{"formula": "CoFe3MnNi", "sg": "P4mm, no. 99", "case": "-1.6% (001) biaxial strain", "xc": "PBEsol", "electronic DOS in a window of about ±0.2 eV centered on the Fermi energy [states/eV per atom]": 1.345, "spin polarization P close to the Fermi level [%]": -28.45, "largest local spin magnetic moment μ_spin [Bohr magnetons]": 2.686, "elastic strain energy [meV/atom]": 1.250, "half-trace of the in-plane stress tensor (compression negative) [GPa]": -0.710}
{"formula": "In2Se2SnTe2", "sg": "Imm2, no. 44", "xc": "r²SCAN", "volume [Å^3/atom]": 29.3}
{"formula": "V3MnGa2C2", "sg": "P-3m1", "case": "P-3m1 order with 17% unlike pairs", "xc": "WC", "remark": "doubtful: it includes the strain energy of another functional's geometry", "energy relative to the P3m1 ordering [meV/atom]": 0.131}
{"formula": "Hf4PdPt3", "sg": "Pm, no. 6", "xc": "SevenNet-0 (machine-learned potential)", "bulk modulus B [GPa]": 158}
{"formula": "PtS10Ti4", "sg": "C2/m, no. 12", "xc": "evGW@r²SCAN", "computed Eg [eV]": 1.22}
{"formula": "Ag2PbS3", "sg": "Cc, no. 9", "xc": "PET-OMat-S (machine-learned potential)", "bulk modulus B [GPa]": 47}
{"formula": "NbRu4Al3", "sg": "Cmmm", "case": "-0.8% biaxial strain in the (100) plane", "xc": "r²SCAN", "unit-cell parameter a [Å]": 6.065, "b-axis lattice constant [Å]": 11.96, "unit-cell edge length c [Å]": 3.035, "mass density [g cm⁻³]": 8.718, "mean nearest-neighbour (NN) spacing [Å]": 2.607, "min. Nb–1NN distance [Å]": 2.650}
{"formula": "F6MgMnRb2", "sg": "P4/mmm, no. 123", "xc": "DSH", "remark": "not the ground state", "largest local spin magnetic moment μ_spin [Bohr magnetons]": 4.723}